Simulation summary

When a neutral Ni-on-Co antisite defect (Ni_Co) in NiCo3Si8 (No. 221) (simulation box of 24 atoms) is calculated with rSCAN, the DOS near EF (about ±0.4 eV) is 0.213 states/eV per atom.

We ran PBE+D3 on MgZnCl4 (C2/m) and found that its electron effective mass is 0.47 m_0.

When Hf4CN3 (Pm-3m) is calculated with LDA, the DOS near EF (about ±0.4 eV) is 0.249 states/eV per atom and the energy of mixing ΔE_mix (reference states: HfN and HfC, both in space group Fm-3m) is -43.45 meV per atom.

We ran LDA on the (0001) face of InScO3 (No. 148) (thickness t = 9.5 Å) and found that its surface energy per unit area is 1.4 J m⁻².

When MgCaSe2 (No. 123) is calculated with SevenNet-0 (machine-learned potential), the ΘD (elastic) is 319.3 K.

We ran GGA-PBE on the (111) face of GaNi3 (No. 221) (thickness t = 6.1 Å) and found that its net spin moment is 0.2 μ_B/atom.

We ran r²SCAN on ordered Sn0.5Si0.25Ge0.25Se2 (No. 2) and found that its DOS near EF (about ±0.4 eV) is 0.208 states/eV per atom.

We ran GGA-PBEsol on the (100) face of GeSc2Te4 (No. 119) (thickness t = 8.9 Å) (remark: doubtful: it includes the strain energy of another functional's geometry) and found that its surface energy per unit area is 0.4 J m⁻².

When ordered BiSbS0.5TeSe1.5 (No. 8) is calculated with PET-MAD-S 1.6+D3(BJ) (machine-learned potential), the E_f is -0.3 eV per atom.

We ran PBE+D3(BJ) on ordered BiSbS1.5Te0.25Se1.25 (No. 6) and found that its E_f is -0.3 eV per atom.

We ran GGA-PBEsol on Ga3NSb2 (No. 119) and found that its V/N is 22 Å³/atom.

We ran r2SCANh on the (100) surface of KAgSb2S4 (C2) (17.1 Å film) and found that its computed energy gap is 2.0 eV.

When a neutral missing N atom (v_N) (site 3 of 3) in ordered Sc0.875In0.125N (No. 12) (simulation box of 32 atoms) is calculated with GGA-PBE, the mean outward NN displacement Δr around the defect is 0.049 Å and the maximum atomic displacement in the host lattice is 0.255 Å.

We ran r²SCAN on fluorite-type MgF2 and found that its a-axis length is 4.904 Å, its ρ is 3.509 g/cm^3, its mean NN distance is 2.123 Å and its mean Mg–neighbor distance (8 nearest neighbors) is 2.123 Å. When MgF2 (sellaite, P42/mnm) is measured, the density is 3.148 g/cm³.

When the (11-20) face of NbHfN2 (No. 187) (thickness t = 9.1 Å) is calculated with GGA-PBE, the surface energy per unit area is 2.3 J m⁻².

We ran GGA-PBE on a Cd-on-Na substitution (Cd_Na) in LaNaO2 (No. 141) (site fraction 1/8) and found that its a-axis length is 4.818 Å, its c is 11.68 Å, its average nearest-neighbor distance at the 4-coordinate dopant site is 2.517 Å and its relative change in volume per atom is 1.279 %.